Computed values

Compound & Space group & Case & Method & Remark & Result \\
\hline
baddeleyite-type HfO2 & - & Li–Ti complex (Li(i)–Ti(Hf)), most stable configuration of each charge state & HSE & the supercell may bias an open shell's anisotropy; not checked against measurements & ε(+1/0) − E_VBM at ΔV/V = -1.5% (hydrostatic) 3.389 eV; ε(+1/0) − E_VBM at ΔV/V = +1.5% (hydrostatic) 3.341 eV; Fermi level above EV at which the stable charge state changes between +1 and 0, with -2% biaxial strain in the (001) plane 3.604 eV; Fermi level above EV at which the stable charge state changes between +1 and 0, with +2% biaxial strain in the (001) plane 3.180 eV; (+1/0) charge transition level above the VBM at -1% strain under uniaxial stress along [100] 3.397 eV; (+1/0) charge transition level above the VBM at +1% strain under uniaxial stress along [100] 3.300 eV \\
sphalerite SeZn & - & substitutional Ti impurity at the Zn site, most stable configuration of each charge state & HSE & not checked against measurements & ε(+1/0) − E_VBM at ΔV/V = -1.5% (hydrostatic) 1.371 eV; ε(+1/0) − E_VBM at ΔV/V = +1.5% (hydrostatic) 1.377 eV; ε(+1/0) − E_VBM at -2% (001) biaxial strain, lowest-energy orientation 1.336 eV; ε(+1/0) − E_VBM at +2% (001) biaxial strain, lowest-energy orientation 1.295 eV; thermodynamic transition level (+1/0) relative to the valence band maximum, uniaxial stress along [110] giving -1% strain, energetically preferred orientation 1.335 eV; thermodynamic transition level (+1/0) relative to the valence band maximum, uniaxial stress along [110] giving +1% strain, energetically preferred orientation 1.353 eV \\
α-Al2O3 & R-3c, #167 & vacancy–Zn complex (V(Al)–Zn(Al)), most stable configuration of each charge state & HSE & the spin is unsure; the supercell may bias an open shell's anisotropy; not checked against measurements & ε(-1/-2) − E_VBM at ΔV/V = -1.5% (hydrostatic) 1.837 eV; ε(-1/-2) − E_VBM at ΔV/V = +1.5% (hydrostatic) 1.796 eV; Fermi level above EV at which the stable charge state changes between -1 and -2, with -2% biaxial strain in the (001) plane 1.786 eV; Fermi level above EV at which the stable charge state changes between -1 and -2, with +2% biaxial strain in the (001) plane 1.634 eV; thermodynamic transition level (-1/-2) relative to the valence band maximum, uniaxial stress along [100] giving -1% strain, energetically preferred orientation 1.794 eV; thermodynamic transition level (-1/-2) relative to the valence band maximum, uniaxial stress along [100] giving +1% strain, energetically preferred orientation 1.781 eV \\
tetragonal rutile O2Sn & - & substitutional Ir impurity at the Sn site, most stable configuration of each charge state & HSE & the supercell may bias an open shell's anisotropy; not checked against measurements & ε(+1/0) − E_VBM at ΔV/V = -1.5% (hydrostatic) 1.758 eV; ε(+1/0) − E_VBM at ΔV/V = +1.5% (hydrostatic) 1.716 eV; Fermi level above EV at which the stable charge state changes between +1 and 0, with -2% biaxial strain in the (001) plane 1.794 eV; Fermi level above EV at which the stable charge state changes between +1 and 0, with +2% biaxial strain in the (001) plane 1.713 eV; (+1/0) charge transition level above the VBM at -1% strain under uniaxial stress along [100] 1.742 eV; (+1/0) charge transition level above the VBM at +1% strain under uniaxial stress along [100] 1.733 eV \\